Simulation summary

ZrSSe (space group P3m1), ultrathin sheet, 2 layers | rev-vdW-DF2 (remark: doubtful) | CBM depth below vacuum 5.37 eV
MnS (space group Cmc2_1) | DFT-PBE | max. atomic spin moment m_s 3.856 μB; vs expt.: MnS (α, Fm-3m): ordered moment 5 μB (for Mn, low temperature, neutron diffraction)
LaRh2As2 (space group P4/nmm) | DFT-PBE | DOS near E_F (about ±0.2 eV) 0.701 states/eV per atom
PbI2 (space group P6_3mc), ultrathin sheet, 4 layers | PBEsol+D3(BJ) | CBM depth below vacuum 3.98 eV
ordered Ga0.5Al0.5N(11-20) (space group P3m1), 6.3 Å film | DFT-PBE | E_surf 1.90 J/m2
CsRb3WSeO6 (space group P3) | DFT (LDA) | ΔE_mix vs. P3 Cs4WSeO6 and P3 Rb4WSeO6 7.570 meV per atom
InGa2As3(010) (space group Cmc2_1), 7.1 Å film | HSE06@PBE | ionization energy 5.30 eV
LaYAuCuO4 (space group P-6m2), Mn substituting for Cu, 1 in 6 | PBEsol+U | net magnetic moment of the simulation cell (spin only) 4 μB | max. atomic spin moment m_s 4.075 μB
ordered In0.25Al0.75(0001) (space group P6_3/mmc), 12.8 Å film | DFT (r2SCAN) | work function Φ 4.04 eV
ordered Cd0.25Zn0.75S (space group P-43m), point defect Bi_Cd, 1 in 4 | DFT-PBEsol | a-axis lattice constant 5.525 Å | average distance from the dopant site to its 4 nearest neighbors 2.713 Å | per-atom volume change ΔV/V_0 2.695 %
Au3In, slab model of the (100) surface, about 7 Å thick, with Li for the outermost Au | DFT-PBE | work function Φ 3.49 eV
6H-ZnS (space group P6_3mc), neutral point defect V_Zn (site 3 of 3), 36-atom cell, Zn-rich | revPBE+D3 (remark: doubtful: it includes the strain energy of another functional's geometry) | energy of formation 4.43 eV
Sr2HfO4 (space group Pbam) | SevenNet-l3i5 (machine-learned potential) | volume per atom 15.1 Å3/atom
α-quartz SiO2 (space group P3121), N substituting for O, 1 in 18 | HSE06@PBE | calculated largest E_g near the Fermi energy 3.546 eV | calculated HOMO-LUMO gap 2.821 eV | net magnetic moment of the simulation cell (spin only) 1 μB | max. atomic spin moment m_s 0.284 μB; vs expt.: undoped SiO2 (quartz, P3121): band gap 9.0 eV (approximate)
InI(010) (space group Cmcm), 12.4 Å film | HSE06@PBE | CBM depth below vacuum 2.93 eV
VTaO4 (space group Cmmm) | DFT-PBE | volume per atom 11.3 Å3/atom
AlBNP (space group P-6m2), point defect Ti_Al, under +1.5% of biaxial strain in the (0001) plane (on the ordered crystal's own axes), 25% Ti | DFT (r2SCAN) (remark: doubtful) | net magnetic moment of the simulation cell (spin only) 0.151 μB | max. atomic spin moment m_s 0.020 μB
VMoB4 (space group Pmmm) | PW91 | DOS near E_F (about ±0.4 eV) 0.449 states/eV per atom
CrB-type CaSi(001) (space group Cmcm), 7.8 Å film | DFT-PBE | mean nearest-neighbour distance 2.749 Å | film thickness (nucleus to nucleus) 6.250 Å | minimum nearest-neighbour distance 2.375 Å
Y2ScAlN4 (space group P2/m) | DFT-PBE | a-axis lattice constant 5.678 Å | b 3.268 Å | lattice parameter c 5.722 Å | density ρ 5.105 g/cc | mean nearest-neighbour distance 2.265 Å | β (conventional cell) 110.5 deg
orthorhombic LaGaO3(001) (space group Pnma), 11.0 Å film | PBE+D3 (remark: doubtful: it includes the strain energy of another functional's geometry) | E_surf 1.43 J/m2
AlB2-type ZrB2 (space group P6/mmm), (11-20) surface, 9.4 Å film | RPBE | work function Φ 3.57 eV; vs expt.: ZrB2 (P6/mmm): work function 3.69 eV (extrapolated to 0 K from linear high-temperature dependence)
B4P3N (space group P-43m) | DFT (r2SCAN) | volume per atom 10.1 Å3/atom
Ti3CN2 (space group P-3m1), point defect B_N, 5.56% B | DFT (r2SCAN) | DOS near E_F (about ±0.4 eV) 0.334 states/eV per atom
GeSi7C4 (space group P3m1), neutral Si vacancy (site 6 of 7), 36-atom cell | r²SCAN+rVV10 | DOS near E_F (about ±0.4 eV) 0.133 states/eV per atom
zinc-blende MgSe (space group F-43m), (110) surface, 8.4 Å film | DFT-PBEsol | E_surf 0.50 J/m2
Au4Ag (space group R-3m) | EAM (force field) (remark: without LO-TO splitting) | highest phonon wavenumber at q = 0 (without LO–TO splitting) 141 1/cm
epsilon-InSe (space group P-6m2), ultrathin sheet, 3 layers | PBE+D3(BJ) | mean nearest-neighbour distance 2.656 Å | out-of-plane distance between the outermost atoms 21.98 Å | average layer spacing d_avg 8.306 Å
LaAl2Ge2(11-20) (space group P-3m1), 6.5 Å film | DFT (r2SCAN) | DOS near E_F (about ±0.2 eV) 0.309 states/eV per atom
MoSeTe (space group P-3m1), point defect As_Se, 1 in 8 | DFT (r2SCAN) (remark: doubtful: it includes the strain energy of another functional's geometry) | substitution energy E_sub 1.30 eV
gamma-NaFeO2, point defect Mn_Fe, 1 in 8 | DFT (r2SCAN) | net magnetic moment of the simulation cell (spin only) 1 μB | max. atomic spin moment m_s 3.818 μB
InGaTe2 (space group P-6m2) | GW (G₀W₀@PBE) | calculated band gap 0.78 eV